Simulation summary

formula, case, theory, remark, result
gaseous SiH3(OH), name: silanol, ωB97M-V without VV10//ωB97X-D3(BJ), -, molecular dipole moment 1.30 D
O vacancy near the amorphous Hf0.5Zr0.5O2/amorphous SiO2 interface, "0.3 Å into the amorphous Hf0.5Zr0.5O2 from interface 1, total charge +1, reaction: H in the O vacancy → the vacancy + H on a nearby anion", r2SCAN + transition-state theory with a kT/h prefactor, one path at one site in one model; not checked against measurements, log10 of the forward rate constant (s⁻¹) from the ZPE-corrected barrier at 125 °C -13.9; log10 of the forward rate constant (s⁻¹) from the ZPE-corrected barrier at 400 °C -2.7
gaseous [InCl2(NH2)]2, -, PBE0-D3(BJ), -, "dipole moment μ 0.00 D; ε_HOMO -8.92 eV; calculated E_gap (HOMO-LUMO) 6.69 eV; ZPVE 155.2 kJ/mol; standard absolute molar entropy, 298 K 489 J/(mol K); strongest IR band position (harmonic) 847 1/cm"
amorphous oxide with a metal composition of In:Ga:Zn = 1:1:2, "O atom (bonded to 1 In, 1 Ga and 1 Zn; 3.26 Å from the defect) at an O vacancy holding one H (charge +1; as H on metal; the missing O was bonded to 1 In and 2 Zn; nearest metals Zn at 1.8 Å, Zn at 1.9 Å, In at 2.8 Å, Zn at 2.8 Å and Zn at 3.3 Å)", r²SCAN, "such values missed their lab check; a learned potential made the glass; the sign means little, as η is near 1", ¹⁷O NMR quadrupolar coupling parameter C_Q 3.22 MHz; quadrupole asymmetry parameter η 1
gas-phase reaction WEt6 + NH3 → WEt5(NH2) + C2H6, -, transition-state theory on ωB97M(2)//PBE0-D3(BJ), not checked against measurements; the barrier from the reactants' complex may be much higher, decadic logarithm of the rate per molecule (s⁻¹) at T = 200 °C with 100 Pa of the co-reactant -6.4; decadic logarithm of the rate per molecule (s⁻¹) at T = 300 °C with 100 Pa of the co-reactant -4.9; decadic logarithm of the rate per molecule (s⁻¹) at T = 400 °C with 100 Pa of the co-reactant -3.7
gas-phase oxygen transfer CoCp(CO) + N2O → CoOCp(CO) + N2, -, ωB97M-V//ωB97X-D3(BJ), "this method missed its lab check on transition metals' reaction enthalpies; a species has a lower, rearranged form", Δ_rH(298 K) -123.7 kJ/mol; Gibbs free energy of reaction at 100 °C and 1 bar -121.7 kJ/mol; Gibbs free energy of reaction at 200 °C and 1 bar -121.3 kJ/mol; Gibbs free energy of reaction at 300 °C and 1 bar -121.1 kJ/mol; Gibbs free energy of reaction at 400 °C and 1 bar -120.8 kJ/mol
Cu(111)/double-layer graphene coincidence interface containing Mn, "1 solute per 0.66 nm², 12:13 surface-cell coincidence, twist 16.1°, graphene strain -1.5% and -1.5%", RPBE+D4, "the same calculation in r2SCAN missed its lab check; an idealized interface, with no sites tried inside the graphene", "Rice-Wang strengthening energy per solute atom (positive = strengthening, negative = embrittling), solute remaining on the Cu surface -0.07 eV"
the gas-phase ion-pair formation e⁻ + SnH2(AsH3) → SnH2⁻ + AsH3⁺ + e⁻, -, ωB97M-V//ωB97X-D3(BJ), not checked against measurements, 0 K thermochemical threshold energy 9.03 eV